Simulation summary

bare MgO(100) surface, C atom (in C4F5; bonded to 2 F and C) of reacted hexafluorobutadiene (split into C4F5 (on Mg and O) and F (on Mg)), adsorbed at a surface density of 0.71 × 10¹⁴ per cm²
functional: r²SCAN on r²SCAN+rVV10 geometries
remark: other products may be lower; less sure, as electrons probably drifted into a level that the hole pulls down
Bader charge on core-ionised C, counting the hole's positive charge: 0.27 e
extra electrons in the adsorbate's Bader volumes with the core hole relative to the ground state (overestimate of charge transfer): 0.20